Crystal & Symmetry & System & Functional & on-site spring constant k$_{min}$ of arsenic in the most compliant direction [eV/Å²] & on-site IFC of As (intermediate axis) [eV/Å²] & Largest eigenvalue of the on-site force-constant matrix of As [eV/Å²] \\
\hline
corundum-type gallium(III) oxide & - & $\mathrm{As_{Ga}}$, charge +2 & r²SCAN & 31.0 & 34.6 & 34.6 \\
wurtzite BeO & P63mc & As on O's site, charge -1 & HSE & 29.8 & 29.8 & 29.9 \\